First-principles data

r2SCAN+rVV10 with HSE06 band edges predicts that a film of cubic potassium magnesium fluoride (100) on tetragonal zinc indium selenide (001), fit 2 has a valence offset (film less substrate) of -4.47 eV and a conduction offset (film less substrate) of 3.51 eV. r2SCAN+rVV10 with HSE06 band edges predicts that a film of cubic boron nitride (100) on tetragonal BST50(110) [perovskite (100)] has a valence offset (film less substrate) of 1.38 eV and a conduction offset (film less substrate) of 3.87 eV. r2SCAN+rVV10 with HSE06 band edges predicts that a film of tetragonal tin monoxide (001) on cubic gallium phosphide (110), fit 2 has a valence offset (film less substrate) of 0.516 eV and a conduction offset (film less substrate) of -1.45 eV. r2SCAN+rVV10 with HSE06 band edges gives a film of cubic barium fluoride (110) on orthorhombic magnesium heptaboride (011) a valence offset (film less substrate) of -4.02 eV and a conduction offset (film less substrate) of 2.66 eV. r2SCAN+rVV10 with HSE06 band edges predicts that a film of gallium selenide (0001) (P6̄m2) on hexagonal zinc sulfide (101̄0) [4H polytype], fit 3 has a valence offset (film less substrate) of 0.804 eV and a conduction offset (film less substrate) of -0.857 eV. r2SCAN+rVV10 with HSE06 band edges predicts that a film of cubic lithium telluride (110) on hexagonal cadmium selenide (101̄0) has a valence offset (film less substrate) of 0.316 eV and a conduction offset (film less substrate) of 1.78 eV. r2SCAN+rVV10 with HSE06 band edges gives P3121 GaAsO4(01-12) on P3121 GeO2(01-11), fit 2 a valence offset (film less substrate) of 2.73 eV and a conduction offset (film less substrate) of 2.61 eV. r2SCAN+rVV10 with HSE06 band edges predicts that a film of orthorhombic calcium orthostannate (010) on hexagonal molybdenum disulfide (0001) has a valence offset (film less substrate) of -0.933 eV and a conduction offset (film less substrate) of 2.10 eV.